HSE12s predicts that tetragonal Ag1 Ca5 Pd4 (P4/mmm, no. 123) has a density of states N(E) averaged over approximately E_F ± 0.2 eV of 0.295 states/eV per atom.
HISS gives orthorhombic Fe5 Hf6 Ni1 (001) (Immm, no. 71) (13.2 Å film) (remark: doubtful: it includes the strain energy of another functional's geometry) a γ_surf of 3.05 J/m2.
r²SCAN+D3(BJ)-ATM predicts that Sb substituting for Te in ZnGaAlSe3Te (P1) (1 in 5) has a cell spin magnetic moment of 1 μ_B and a maximum local spin moment of 0.341 μ_B.
PET-OMat-S (machine-learned potential) gives Bi substituting for Mn in MnSe (P4/nmm) (1 in 16) (remark: doubtful: it includes the strain energy of another functional's geometry) a substitution energy of 0.86 eV.